First-principles data

non-crystalline In–Ga–Zn oxide with [In]:[Ga]:[Zn] = 1:4:1, Ga atom (bonded to 4 O; 3.57 Å from the defect) at an O vacancy holding one H (charge -1; as H on metal; the missing O was bonded to 1 In, 1 Ga and 1 Zn; nearest metals Ga at 1.5 Å, In at 1.8 Å, Zn at 2.3 Å, In at 3.4 Å and Ga at 3.6 Å) by LAK on r2SCAN geometries (remark: such values missed their lab check; a learned potential made the glass; metals trap two of the electrons, and in HSE06 such forms are almost never as stable as charge +1) -> quadrupole coupling C_Q of ⁷¹Ga 14.8 MHz
amorphous Ga2O3, Ga atom (bonded to 5 O; 3.78 Å from the defect) at an O vacancy (charge +2; the missing O was bonded to 3 Ga; nearest metals Ga at 1.7 Å, Ga at 2.1 Å, Ga at 2.8 Å, Ga at 3.1 Å and Ga at 3.6 Å) by HSE06 on r2SCAN geometries (remark: such values missed their lab check; a learned potential made the glass; includes a lasting rearrangement of the glass) -> quadrupole coupling C_Q of ⁷¹Ga -19.6 MHz
a-Ga-Zn-O (cation ratio Ga:Zn = 2:1), Ga atom (bonded to 4 O; 3.84 Å from the defect) at interstitial H (charge +1; as a hydroxyl; nearest metals Zn at 2.3 Å, Ga at 2.4 Å, Zn at 2.8 Å, Ga at 3.0 Å and Ga at 3.1 Å) by HSE06 on r2SCAN geometries (remark: such values missed their lab check; a learned potential made the glass) -> quadrupole coupling C_Q of ⁷¹Ga -9.3 MHz
a-In-Ga-O (cation ratio In:Ga = 1:2), Ga atom (with a share of the trapped electrons; neighbours O at 1.84, 1.89 and 2.00 Å; nearest metal Ga at 2.47 Å; 1.57 Å from the defect) at an O vacancy (charge 0; the missing O was bonded to 2 Ga; nearest metals Ga at 1.6 Å, Ga at 1.7 Å, Ga at 2.6 Å, In at 3.3 Å and In at 3.5 Å) by r2SCAN meta-GGA (remark: such values missed their lab check; a learned potential made the glass) -> quadrupole coupling C_Q of ⁷¹Ga 31.4 MHz, field-gradient asymmetry η 0.54
a-Ga-Zn-O (cation ratio Ga:Zn = 1:1), Ga atom (with a share of the trapped electrons; neighbours O at 1.91, 1.92 and 1.99 Å; nearest metal Zn at 2.53 Å; 1.58 Å from the defect) at an O vacancy with one H 2.5 Å away (charge -1; as H on metal; the missing O was bonded to 1 Ga and 2 Zn; the metals nearest to the vacant site are Ga at 1.6 Å, Zn at 1.7 Å, Zn at 2.2 Å, Ga at 2.9 Å and Ga at 3.3 Å) by HSE06 on r2SCAN geometries (remark: such values missed their lab check; a learned potential made the glass; metals trap two of the electrons) -> quadrupole coupling C_Q of ⁷¹Ga 39.8 MHz, field-gradient asymmetry η 0.49